First-principles data

Si(110):H with one H on every top-layer Si atom, after uptake of 1.6 HCl per nm², removal of one surface atom as SiHCl2(g), surface unit cell of 1.25 nm²
functional: r2SCAN+rVV10
remark: not checked against measurements; a rebuilt layer, which a real surface needn't reach; an upper bound
removal energy (at the easiest site found, with any ligands taken from the surface): 3.00 eV

deposition of solid Mo from gaseous Mo(CH2CHCH2)4 and CH3OH by Mo(CH2CHCH2)4 + 2 CH3OH → Mo + 4 CH3CHCH2 + 2 HCHO, with all other species gaseous
functional: ωB97M(2) with measured sublimation enthalpies
remark: the same calculation in ωB97M-V missed its lab check
reaction enthalpy at 298 K: -0.30 eV

HO2⁻ binding to [Ga(H2O)6]³⁺ in water (giving [Ga(HO2)(H2O)5]²⁺ + H2O), ligand, in any protonation state: peroxide
functional: ωB97M-V/C-PCM//B3LYP-D4 with no outer waters
remark: the same calculation in ωB97M-V/SMD missed its lab check
log10 of the binding constant at 25 °C: 31.9

ZrO2:Gd,Ti (P21/c monoclinic), Gd on 6.25% and Ti on 3.12% of cation sites, compensating vacancies on 1.56% of O sites, fully relaxed, single Zr29Gd2TiO63 SQS
functional: r2SCAN+rVV10
mean static permittivity (at fixed strain): 19.9
lowest principal static permittivity (at fixed strain): 16.9
middle principal static permittivity (at fixed strain): 20.6
highest principal static permittivity (at fixed strain): 22.3

Cu (111), bare, SiH4 adsorbed, 0.88 nm² surface unit cell
functional: r2SCAN+rVV10
change in the cell's dipole moment on adsorption (positive if its positive end points outward): 0.15 e Å
change in work function on adsorption: -0.29 eV
zero-point correction to the adsorption energy: -0.03 eV
harmonic entropy of adsorption (250 °C, 1 bar): -138 J/(mol K)

Hf2Ag (space group I4/mmm), r2SCAN structure
functional: HSE06 + Boltzmann transport with a constant relaxation time
remark: the same calculation in r2SCAN missed its lab check on Hall coefficients for a constant mean free path
ordinary weak-field Hall coefficient at 295 K (negative if electron-like) (field along a): 7.54 ×10⁻¹⁰ m³/C
ordinary weak-field Hall coefficient at 295 K (negative if electron-like) (field along c): 2.23 ×10⁻¹⁰ m³/C
ordinary weak-field Hall coefficient at 295 K (negative if electron-like) (averaged over directions): 5.77 ×10⁻¹⁰ m³/C

amorphous multicomponent oxide with In, Ga and Zn cations in a mole ratio of 1:1:4, Ga atom (bonded to 4 O; 3.93 Å from the defect) at an O vacancy (charge 0; the missing O was bonded to 1 In, 1 Ga and 1 Zn; nearest metals In at 1.1 Å, Zn at 1.8 Å, Ga at 2.9 Å, Zn at 3.1 Å and Zn at 3.3 Å)
functional: r2SCAN
remark: not checked against measurements; a learned potential made the glass; with the core hole its sign may differ
initial-state Ga 1s binding-energy shift (relative to its element's mean in the defect-free film): 0.17 eV
initial-state Ga 1s binding-energy shift (relative to the same atom without the defect): 0.10 eV

nickel cluster (n = 6) on a monolayer MoS2 support, no chemical reaction with the support
functional: r2SCAN+rVV10
remark: this method missed its lab check
energy of the heaped or upright form less the flat-lying form: 0.64 eV

bare (0001) surface of α-Al2O3, surface Al atom (bonded to H and 3 O; 0.3 Å above the adsorbate-free surface's top heavy atom) beside intact adsorbed trisilylamine, θ = 0.73 nm⁻²
functional: r2SCAN on r2SCAN+rVV10 geometries
remark: at best metastable, as a reacted form is lower
Bader charge of Al (ground state): 2.44 e
Bader charge of Al (with the core hole, counting its charge): 2.81 e

the aqueous cleavage of the B-O bond of B(OH)2-OSi(OH)3 (a cluster model of borosilicate glass) by water, 3 further explicit waters, in pure water, associative path
functional: ωB97M-V/SMD//B3LYP-D4
remark: this method missed its lab check
electronic energy of the product complex relative to the separated reactants: -43.0 kJ/mol

near-interfacial H_i defect in an a-HfO2/a-InGaZnO4 stack, on the a-HfO2 side, 0.3 Å from interface 1, bonds: 1 O at charge +1, 1 In and 1 Zn at charge -1
functional: TASK
remark: one site in one model; shallow levels aren't counted
stable charge across the gap of amorphous InGaZnO4: 1 e

zinc blende GaN doped with 33.3% Yb on the cation sites, fully relaxed, single Ga32Yb16N48 SQS
functional: r2SCAN+rVV10
effective coordination number of Ga: 4.0
mean bond length of Ga: 1.971 Å
effective coordination number of Yb: 4.0
mean bond length of Yb: 2.182 Å
effective coordination number of N: 3.7
mean bond length of N: 2.016 Å